TiNbAu in P4/nmm, at 8 GPa
functional: r2SCAN
electronic DOS in a window of about ±0.2 eV centered on the Fermi energy: 0.842 states/eV per atom

Yb6LuScO2 in #225
functional: HSEsol
electronic DOS in a window of about ±0.2 eV centered on the Fermi energy: 0.728 states/eV per atom

SrLaCu2P2 in #164
functional: r2SCAN
electronic DOS in a window of about ±0.2 eV centered on the Fermi energy: 0.321 states/eV per atom
ħω_p (directional average): 2.493 eV
intraband plasma energy for polarisation parallel to the basal plane: 3.018 eV
Drude ħω_p (c-axis component): 0.663 eV
orientationally averaged ρλ figure of merit: 28.93 10⁻¹⁶ Ω m²
in-plane ρλ product: 19.80 10⁻¹⁶ Ω m²

CdSc2O in #160, constrained to the MgSc2O lattice
functional: r2SCAN
electronic DOS in a window of about ±0.2 eV centered on the Fermi energy: 0.656 states/eV per atom
Fermi velocity averaged over the Fermi surface: 2.935 10⁵ m/s
ħω_p (directional average): 3.303 eV
intraband plasma energy for polarisation parallel to the basal plane: 3.881 eV
Drude ħω_p (c-axis component): 1.613 eV
orientationally averaged ρλ figure of merit: 17.39 10⁻¹⁶ Ω m²

Nb4TaMo in #164
functional: r2SCAN
electronic DOS in a window of about ±0.2 eV centered on the Fermi energy: 1.186 states/eV per atom
ħω_p (directional average): 7.200 eV
intraband plasma energy for polarisation parallel to the basal plane: 7.243 eV
Drude ħω_p (c-axis component): 7.111 eV
orientationally averaged ρλ figure of merit: 5.726 10⁻¹⁶ Ω m²
in-plane ρλ product: 5.678 10⁻¹⁶ Ω m²

Zr2Si3C4Ge in #119
functional: PBEsol+SOC
electronic DOS in a window of about ±0.2 eV centered on the Fermi energy: 0.165 states/eV per atom

CaAuZn2Si in #107
functional: r2SCAN
electronic DOS in a window of about ±0.2 eV centered on the Fermi energy: 0.289 states/eV per atom

L12 AlCu3
functional: optB88-vdW
electronic DOS in a window of about ±0.2 eV centered on the Fermi energy: 0.296 states/eV per atom
Fermi velocity averaged over the Fermi surface: 10.98 10⁵ m/s

HfRhCuSn in #216
functional: r2SCAN
electronic DOS in a window of about ±0.2 eV centered on the Fermi energy: 0.254 states/eV per atom
Fermi velocity averaged over the Fermi surface: 3.065 10⁵ m/s
Hill shear modulus: 29.15 GPa
Hill Young's modulus EH: 82.65 GPa
C11: 175.2 GPa
C12: 164.0 GPa

HfMoCu in #129
functional: HSE06
electronic DOS in a window of about ±0.2 eV centered on the Fermi energy: 0.349 states/eV per atom
Hill shear modulus: 82.84 GPa
Hill Young's modulus EH: 213.7 GPa
C11: 295.3 GPa
C12: 117.3 GPa
C13: 106.5 GPa

W4Ni3 in #191
functional: HSEsol+SOC
electronic DOS in a window of about ±0.2 eV centered on the Fermi energy: 0.487 states/eV per atom

rocksalt ThN
functional: LDA
electronic DOS in a window of about ±0.2 eV centered on the Fermi energy: 0.495 states/eV per atom
Fermi velocity averaged over the Fermi surface: 6.996 10⁵ m/s